DFT results

At the DFT (PBEsol) level, ZnRh₂Hf₂ (No. 127) shows a ΔH_f of -0.6 eV per atom.